DFT results

Crystal & Case & Method & Remark & Result \\
\hline
low-density a-InGaZnO4 (ρ = 5.53 g/cm³) & O atom (bonded to 2 In and 1 Ga; 2.99 Å from the defect) at interstitial H (charge -1; as a hydroxyl; nearest metals Zn at 2.3 Å, In at 2.6 Å, Zn at 2.9 Å, In at 2.9 Å and Ga at 2.9 Å) & DFT-r2SCAN & such values missed their lab check; a learned potential made the glass; metals trap two of the electrons, and in HSE06 such forms are almost never as stable as charge +1 & nuclear quadrupole coupling constant C_Q of ¹⁷O 5.06 MHz; EFG tensor asymmetry 0.24 \\
amorphous In-Ga-Zn oxide (In:Ga:Zn = 2:2:1) & O atom (bonded to 3 In and 1 Zn at 2.02 to 2.28 Å), defect-free, quenched sample 7 & r2SCAN with semicore states & such values missed their lab check; a learned potential made the glass & nuclear quadrupole coupling constant C_Q of ¹⁷O -2.08 MHz \\
amorphous In-Ga oxide (In:Ga = 2:1) & O atom (bonded to 3 In and 1 Ga; 2.35 Å from the defect) at an O vacancy (charge +2; the missing O was bonded to 3 In and 1 Ga; nearest metals In at 2.1 Å, Ga at 2.1 Å, In at 2.4 Å, In at 2.7 Å and Ga at 3.1 Å) & DFT-r2SCAN & such values missed their lab check; a learned potential made the glass & nuclear quadrupole coupling constant C_Q of ¹⁷O -3.25 MHz; EFG tensor asymmetry 0.84 \\
a-In–Ga–Zn–O with cation ratio In:Ga:Zn = 5:1:6 & O atom (bonded to 3 Zn; 2.81 Å from the defect) at an O vacancy holding one H (charge -1; as H on metal; the missing O was bonded to 2 In and 2 Zn; nearest metals Zn at 2.0 Å, Zn at 2.1 Å, In at 2.1 Å, In at 2.3 Å and In at 3.7 Å) & DFT-r2SCAN & such values missed their lab check; a learned potential made the glass; metals trap two of the electrons, and in HSE06 such forms are almost never as stable as charge +1; includes a lasting rearrangement of the glass; the sign means little, as η is near 1 & nuclear quadrupole coupling constant C_Q of ¹⁷O 2.94 MHz; EFG tensor asymmetry 0.93 \\
amorphous In-Ga-Zn oxide (In:Ga:Zn = 2:1:1) & O atom (bonded to 4 In; 2.61 Å from the defect) at an O vacancy holding two H (charge 0; as two H on metals; the missing O was bonded to 3 In and 1 Zn; nearest metals In at 2.0 Å, In at 2.2 Å, In at 2.3 Å, Zn at 3.1 Å and Ga at 3.6 Å) & HSE06 on r2SCAN geometries & such values missed their lab check; a learned potential made the glass; the sign means little, as η is near 1 & nuclear quadrupole coupling constant C_Q of ¹⁷O 3.55 MHz \\
a-In–Ga–Zn–O with cation ratio In:Ga:Zn = 3:1:2 & O atom (bonded to 1 In, 1 Ga and 1 Zn at 1.82 to 2.26 Å), defect-free, melt-quenched sample 2 & HSE06 on r2SCAN geometries & such values missed their lab check; a learned potential made the glass & nuclear quadrupole coupling constant C_Q of ¹⁷O 4.13 MHz \\
amorphous In-Ga-Zn oxide (In:Ga:Zn = 1:1:2) & O atom (bonded to 1 In and 3 Zn; 3.49 Å from the defect) at an O vacancy holding one H (charge -1; as H on metal; the missing O was bonded to 1 Ga and 2 Zn; nearest metals Zn at 1.6 Å, Zn at 1.9 Å, Ga at 2.0 Å, Zn at 2.9 Å and Ga at 3.3 Å) & HSE06 on r2SCAN geometries & such values missed their lab check; a learned potential made the glass; it may ionize in a larger cell; metals trap two of the electrons, and in HSE06 such forms are almost never as stable as charge +1 & nuclear quadrupole coupling constant C_Q of ¹⁷O -3.05 MHz \\
a-In–Ga–Zn–O with cation ratio In:Ga:Zn = 1:2:1 & O atom (bonded to 1 Ga and 2 Zn at 1.85 to 1.97 Å), defect-free, melt-quenched sample 3 & DFT-r2SCAN & such values missed their lab check; a learned potential made the glass & nuclear quadrupole coupling constant C_Q of ¹⁷O 5.15 MHz; EFG tensor asymmetry 0.29 \\
a-In–Ga–Zn–O with cation ratio In:Ga:Zn = 1:3:2 & O atom (bonded to 2 Ga and 2 Zn; 2.07 Å from the defect) at interstitial H (charge +1; as a hydroxyl; nearest metals Zn at 2.4 Å, Zn at 2.5 Å, Ga at 2.6 Å, Zn at 2.7 Å and In at 2.7 Å) & DFT-r2SCAN & such values missed their lab check; a learned potential made the glass & nuclear quadrupole coupling constant C_Q of ¹⁷O 3.10 MHz; EFG tensor asymmetry 0.76 \\
amorphous In-Ga-Zn oxide (In:Ga:Zn = 4:2:3) & O atom (bonded to 2 In and 1 Ga at 1.79 to 2.16 Å), defect-free, quenched sample 1 & r2SCAN with semicore states & such values missed their lab check; a learned potential made the glass; the sign means little, as η is near 1 & nuclear quadrupole coupling constant C_Q of ¹⁷O -3.25 MHz \\
a-In–Ga–Zn–O with cation ratio In:Ga:Zn = 2:1:2 & O atom (bonded to 1 In, 1 Ga and 1 Zn at 1.86 to 2.18 Å), defect-free, melt-quenched sample 4 & LAK on r2SCAN geometries & such values missed their lab check; a learned potential made the glass & nuclear quadrupole coupling constant C_Q of ¹⁷O 4.35 MHz \\
a-In–Ga–Zn–O with cation ratio In:Ga:Zn = 3:2:1 & O atom (bonded to 1 In and 2 Ga; 3.13 Å from the defect) at an O vacancy (charge 0; the missing O was bonded to 2 In and 1 Ga; nearest metals In at 1.8 Å, In at 2.3 Å, Ga at 2.6 Å, Ga at 3.0 Å and Ga at 3.3 Å) & DFT-r2SCAN & such values missed their lab check; a learned potential made the glass; it may ionize in a larger cell & nuclear quadrupole coupling constant C_Q of ¹⁷O 5.91 MHz; EFG tensor asymmetry 0.33 \\
a-In–Ga–Zn–O with cation ratio In:Ga:Zn = 4:1:1 & O atom (bonded to 2 In and 1 Ga at 1.84 to 2.32 Å), defect-free, melt-quenched sample 4 & HSE06 on r2SCAN geometries & such values missed their lab check; a learned potential made the glass; the sign means little, as η is near 1 & nuclear quadrupole coupling constant C_Q of ¹⁷O 3.46 MHz \\
amorphous In-Ga oxide (In:Ga = 3:1) & O atom (bonded to 3 In and 1 Ga; 2.93 Å from the defect) at an O vacancy (charge 0; the missing O was bonded to 2 In and 2 Ga; nearest metals Ga at 1.8 Å, In at 1.9 Å, Ga at 2.2 Å, In at 2.7 Å and Ga at 3.3 Å) & DFT-r2SCAN & such values missed their lab check; a learned potential made the glass; it may ionize in a larger cell; the sign means little, as η is near 1 & nuclear quadrupole coupling constant C_Q of ¹⁷O -4.08 MHz; EFG tensor asymmetry 0.90 \\